First-principles data

[GGA-PBEsol] CsAlC2S6 [R-3, No. 148]: lowest q = 0 optical phonon frequency ν_opt (minus sign if imaginary) = 32.26 1/cm
[r²SCAN] Rh3PtGa2 [P2/m, No. 10]: lowest q = 0 optical phonon frequency ν_opt (minus sign if imaginary) = 62.22 1/cm
[r²SCAN] Nb2Mn3Ge [R-3m]: lowest q = 0 optical phonon frequency ν_opt (minus sign if imaginary) = 119.0 1/cm
[GGA-PBEsol] CaPbS2 [C2/m]: lowest q = 0 optical phonon frequency ν_opt (minus sign if imaginary) = 45.00 1/cm, average high-frequency dielectric constant = 8.188, mean phonon thermal conductivity κph at a temperature of 300 K = 2.499 W m-1 K-1, isotopically pure lattice thermal conductivity κ_pure at room temperature, averaged over x, y and z = 2.505 W m-1 K-1, direction-averaged n(0) = 2.861
[PET-OMAD-S (machine-learned potential)] anti-ThCr2Si2-type La2BiO2: lowest q = 0 optical phonon frequency ν_opt (minus sign if imaginary) = 41.20 1/cm
[SevenNet-0 (machine-learned potential)] LaFCl2 [C2/c, No. 15], at the lattice parameters of TbFCl2: lowest q = 0 optical phonon frequency ν_opt (minus sign if imaginary) = 43.93 1/cm
[MACE-MPA-0 (machine-learned potential)] Ag3TiAl4 [P4/mmm, No. 123], at the lattice parameters of Ag3CoAl4: lowest q = 0 optical phonon frequency ν_opt (minus sign if imaginary) = 56.51 1/cm
[HSE] Mo2PdSi3 [Amm2, No. 38], at the lattice parameters of Mo2GeSi3: lowest q = 0 optical phonon frequency ν_opt (minus sign if imaginary) = 35.82 1/cm
[GGA-PBEsol] VCoSb [F-43m, No. 216], P = 2.5 GPa: lowest q = 0 optical phonon frequency ν_opt (minus sign if imaginary) = 228.8 1/cm
[GGA-PBEsol] BeZn3S2Se2 [R3m]: lowest q = 0 optical phonon frequency ν_opt (minus sign if imaginary) = 48.59 1/cm, average high-frequency dielectric constant = 6.433, direction-averaged n(0) = 2.536, refractive index difference ne − no = 0.015
[GFN1-xTB (tight binding)] GeSi10C [P3m1, No. 156], +0.75% isotropic strain within the (11-20) plane: lowest q = 0 optical phonon frequency ν_opt (minus sign if imaginary) = 47.70 1/cm
[PET-MAD-S 1.6 (machine-learned potential)] Zn5S2Se3 [Imm2]: lowest q = 0 optical phonon frequency ν_opt (minus sign if imaginary) = 56.88 1/cm
[r²SCAN] B2Al2P3As [P3m1]: lowest q = 0 optical phonon frequency ν_opt (minus sign if imaginary) = 86.67 1/cm, average high-frequency dielectric constant = 9.056, direction-averaged n(0) = 3.009
[r²SCAN] LaPt4Al3 [R-3m, No. 166]: lowest q = 0 optical phonon frequency ν_opt (minus sign if imaginary) = 67.43 1/cm
[GGA-PBEsol] Sc2ZrN3 [Immm], -1.5% uniaxial strain along [010], other dimensions held: lowest q = 0 optical phonon frequency ν_opt (minus sign if imaginary) = 222.4 1/cm
[vdW-DF3-opt1] SnSe2 [R-3m, No. 166], P = 4.5 GPa: lowest q = 0 optical phonon frequency ν_opt (minus sign if imaginary) = 107.7 1/cm